{"compound": "monoclinic O14 Ti11", "space_group": "#12", "method": "r²SCAN", "calculated VBM–CBM gap [eV]": 0.00}
{"compound": "tetragonal Bi1 Na1 Rb2 Se4", "space_group": "#121", "method": "r2SCAN+rVV10", "calculated VBM–CBM gap [eV]": 0.80}
{"compound": "TiTa6Mo5", "space_group": "Cmmm", "method": "r²SCAN", "calculated VBM–CBM gap [eV]": 0.00}
{"compound": "rhombohedral Bi2 Mg1 Te4", "space_group": "#166", "method": "HSE06", "calculated VBM–CBM gap [eV]": 1.36}
{"compound": "orthorhombic Cs1 Cu1 O1", "space_group": "#63", "method": "HSE06", "calculated VBM–CBM gap [eV]": 2.20}
{"compound": "tetragonal ordered MgTe0.2Se0.8", "space_group": "#82", "method": "HSE06", "calculated VBM–CBM gap [eV]": 3.42}
{"compound": "tetragonal ordered Cu2CdSn0.875Ge0.125Te4", "space_group": "#121", "method": "HSE06", "calculated VBM–CBM gap [eV]": 0.63}
{"compound": "monoclinic Cr1 N48 W7 Zr24", "space_group": "#8", "method": "HSE06", "calculated VBM–CBM gap [eV]": 2.50}
{"compound": "tetragonal Cu3 In1 Te4", "space_group": "#115", "method": "HSE06", "calculated VBM–CBM gap [eV]": 0.00}
{"compound": "tetragonal Ag3 Bi1 Se4", "space_group": "#121", "method": "HSE06", "calculated VBM–CBM gap [eV]": 0.00}
{"compound": "chalcopyrite ZnSiAs2", "space_group": "I-42d", "method": "G0W0 with spin-orbit coupling", "calculated VBM–CBM gap [eV]": 1.81, "experiment": "band gap 1.7 eV (chalcopyrite, 300 K, direct)"}
{"compound": "half-Heusler LuNiSb", "space_group": "F-43m", "method": "HSE06", "calculated VBM–CBM gap [eV]": 0.34}
{"compound": "rhombohedral Al1 Ba2 Pd1", "space_group": "#160", "method": "optB86b-vdW", "calculated VBM–CBM gap [eV]": 0.00}
{"compound": "orthorhombic B2 C6 Ca1", "space_group": "#42", "method": "HSEsol", "calculated VBM–CBM gap [eV]": 1.01}
{"compound": "monoclinic Ho1 P5", "space_group": "#11", "method": "HSE06", "remark": "4f levels left out", "calculated VBM–CBM gap [eV]": 0.67}
{"compound": "orthorhombic C1 La2 O5", "space_group": "#40", "method": "HSE06", "calculated VBM–CBM gap [eV]": 5.49}